Computed values

DFT-r2SCAN predicts that the LaY₂IrN(132) surface (Cmcm, orthorhombic) has an electron work function of 2.64 eV. DFT-r2SCAN predicts that the (001) surface of Zr6Pd2Au (I4/mmm) has an electron work function of 4.66 eV. DFT-r2SCAN gives the (111) surface of MgPt3 (Pm-3m) an electron work function of 4.82 eV. DFT-r2SCAN gives the (210) surface of TaNiAs (Pnma) (no spin) an electron work function of 4.38 eV. DFT-r2SCAN predicts that the BaAu₃Ga₄(113) surface (P4/mmm, tetragonal) has an electron work function of 3.50 eV. DFT-r2SCAN predicts that the PrPtSb(112̄2) surface (P6̄m2, hexagonal) has an electron work function of 3.90 eV. DFT-r2SCAN gives the FeCoB(211) surface (P4/mbm, tetragonal) an electron work function of 4.91 eV. DFT-r2SCAN gives the ScZrCu₂As₃(001) surface (P2₁/m, monoclinic) an electron work function of 4.67 eV. DFT-r2SCAN gives the NiZn₄(211) surface (Im3̄m, cubic) (spin polarisation off) an electron work function of 4.37 eV. DFT-r2SCAN predicts that the K₂Sc₆S₉(0001) surface (P3̄1m, trigonal) has an electron work function of 1.08 eV. DFT-r2SCAN predicts that the TaAl₂Si(112) surface (I4/mmm, tetragonal) has an electron work function of 4.39 eV. DFT-r2SCAN predicts that the Lu₂OsAl₃(112̄0) surface (P6₃/mmc, hexagonal) has an electron work function of 3.85 eV. DFT-r2SCAN predicts that the Mg₂Sn₅Te₈(0001) surface (R3̄m, rhombohedral) has an electron work function of 6.26 eV. DFT-r2SCAN gives the (0001) surface of Nb2CSe2 (R-3m) an electron work function of 5.33 eV. DFT-r2SCAN gives the (001) surface of Ba7Hf4Nb2O18N (I4/mmm) an electron work function of 1.14 eV. DFT-r2SCAN predicts that the NbCoP(101) surface (Pnma, orthorhombic) has an electron work function of 3.83 eV. DFT-PBEsol gives the (101) surface of Nd2NiIn (Cmcm) (no spin) an electron work function of 3.44 eV. DFT-r2SCAN gives the (041) surface of TbFeAl2 (Cmcm) an electron work function of 3.73 eV. DFT-r2SCAN gives the Sr₃Ru₂O₉(011̄5) surface (R3̄m, rhombohedral) an electron work function of 5.70 eV. DFT-r2SCAN gives the Ti₉N₇(010) surface (C2/m, monoclinic) an electron work function of 2.92 eV. DFT-r2SCAN gives the CaTa₂N₂(011̄8) surface (R3̄m, rhombohedral) an electron work function of 2.83 eV. DFT-r2SCAN predicts that the ScFeOs₂Al₂(011̄1) surface (P3̄m1, trigonal) has an electron work function of 3.93 eV. DFT-r2SCAN gives the Ba₃NTe(010) surface (Cmcm, orthorhombic) an electron work function of 1.92 eV. DFT-r2SCAN gives the Mo₂ReAl(211) surface (Fm3̄m, cubic) an electron work function of 4.43 eV. DFT-r2SCAN gives the Ir₃PdSi₂(113) surface (P4̄m2, tetragonal) an electron work function of 5.12 eV. DFT-r2SCAN gives the CaFe₂Si₂(104) surface (I4/mmm, tetragonal) an electron work function of 3.54 eV. DFT-r2SCAN gives the MnAl(102) surface (Pmma, orthorhombic) an electron work function of 4.22 eV. r2SCAN+rVV10 predicts that the (01-12) surface of TiBe3 (R-3m) has an electron work function of 4.31 eV. DFT-r2SCAN gives the (001) surface of Mg5Ag9 (Pmma) (another cut) an electron work function of 4.21 eV. DFT-r2SCAN gives the CaTh₂Ge₂(210) surface (P4/mbm, tetragonal) an electron work function of 2.83 eV. DFT-r2SCAN gives the AgZnAl(101̄3) surface (P3̄m1, trigonal) an electron work function of 4.35 eV. DFT-r2SCAN gives the LaSc₄O₆(013) surface (Cmcm, orthorhombic) an electron work function of 3.14 eV.